{"compound": "Rh3 W1", "space_group": "P63/mmc", "system": "Ta_W defect, 1 in 6", "method": "r2SCAN+rVV10", "density of electronic states g(E) within roughly 0.4 eV on either side of the Fermi level [states/eV per atom]": 0.648}
{"compound": "Pd14 Sc1 Zn1", "space_group": "P4/mmm", "system": "neutral Zn_Pd defect (site 3 of 5), 32-atom cell, from the pure elements", "method": "SevenNet-0 (machine-learned potential)", "formation energy [eV]": -1.14}
{"compound": "F6 In1 La1", "space_group": "Fm-3m", "system": "neutral H_i defect, 32-atom cell, from the pure elements", "method": "DFT-HSE06", "remark": "doubtful: it includes the strain energy of another functional's geometry", "formation energy [eV]": 2.29}
{"compound": "Fe1 La2 O6 Zn1", "space_group": "R-3", "system": "neutral Fe_Zn defect, 40-atom cell", "method": "r2SCAN+SOC", "density of electronic states g(E) within roughly 0.4 eV on either side of the Fermi level [states/eV per atom]": 0.158, "total magnetic moment per cell [μB]": 18.01, "highest spin magnetic moment among all atomic sites [μB]": 3.760, "maximum magnitude of the site-projected orbital moment [μB]": 0.010}